DFT results

formula, symmetry, case, measured, functional, remark, result
ordered Hf0.75Ti0.25O2, #121, -, -, GLLB-SC, doubtful, hole effective mass (harmonic mean over directions) 1.827 mₑ
ordered ZnSe0.5S0.25Te0.25, #6, (010) plane strained biaxially by -1.5%, -, PBE, -, hole effective mass (harmonic mean over directions) 0.259 mₑ
ordered MoSe0.5S1.5, -, "two-dimensional (2D) nanosheet, uniaxial strain of +1.6% parallel to the shortest primitive vector, no Poisson relaxation", -, GFN1-xTB (tight binding), -, hole effective mass (harmonic mean over directions) 1.267 mₑ; ΔE vs. the undeformed cell 2.025 meV/atom; uniaxial stress as force per unit width (positive for tension) 1.264 N/m
CoO4Rh2, #227, (001) plane strained biaxially by +2%, -, PBEsol+U, doubtful, hole effective mass (harmonic mean over directions) 4.308 mₑ
beta-Ge3N4, -, "uniaxially strained by +3% along [0001], zero transverse strain", -, PBE, -, hole effective mass (harmonic mean over directions) 1.480 mₑ; ΔE vs. the undeformed cell 12.71 meV/atom; applied uniaxial stress (σ > 0 for tension) 10.28 GPa
P2PbSn, #160, -, -, PBE+D3(BJ), -, hole effective mass (harmonic mean over directions) 0.408 mₑ
Al2N4ScY, #25, -3% uniaxial deformation along [100], -, PBEsol, -, hole effective mass (harmonic mean over directions) 0.411 mₑ; ΔE vs. the undeformed cell 13.73 meV/atom; applied uniaxial stress (σ > 0 for tension) -13.87 GPa
CdO3Sn, #155, (0001) plane strained biaxially by +3%, -, PBEsol, doubtful, hole effective mass (harmonic mean over directions) 2.071 mₑ; ΔE vs. the undeformed cell 20.40 meV/atom
ordered Zr1.5Ti0.5O3Se, #6, -, -, SCAN, doubtful, hole effective mass (harmonic mean over directions) 0.611 mₑ
ordered Zn2Sn0.5Si0.5O4, #216, -, -, revTPSS, -, hole effective mass (harmonic mean over directions) 2.310 mₑ
ordered Sn0.25Si0.75O2, #65, cell parameters taken from SnGe3O8, -, PBE, -, hole effective mass (harmonic mean over directions) 1.545 mₑ
zinc blende GaN, -, (110) plane strained biaxially by +3%, "unstrained GaN (zincblende, wurtzite): hole mass 0.6 m_e (300 K)", r²SCAN+D4, -, hole effective mass (harmonic mean over directions) 0.357 mₑ; ΔE vs. the undeformed cell 25.90 meV/atom; average of the two in-plane principal stresses (tension taken as positive) 11.93 GPa
H8K2SiZn, #156, -, -, optB88-vdW, doubtful, hole effective mass (harmonic mean over directions) 2.018 mₑ
ordered YIn0.5Ga0.5O3, #146, under 4 GPa pressure, -, WC, doubtful, hole effective mass (harmonic mean over directions) 2.610 mₑ
Ba2Hf3O9Pb, #123, (110) plane strained biaxially by -1.5%, -, PBE, doubtful, hole effective mass (harmonic mean over directions) 1.422 mₑ
ordered MoS0.5Se1.5, #31, -, -, rev-vdW-DF2, -, hole effective mass (harmonic mean over directions) 0.953 mₑ